unsupported 6-cation-layer (001) slab cleaved from ferroelectric o-HfO2 (Pca21), polar axis ∥ c, per 1×2 cell of 52 Å²: 2 OH⁻ on the positive face, 2 H⁺ on the negative face, 1 Ca-for-Hf substitutions, 1 O vacancy, with Ca in the surface cation layer at the negative end of the polarization by r2SCAN+rVV10 (remark: this method missed its lab check) => segregation energy from the film's middle (negative if favorable) -0.993 eV per Ca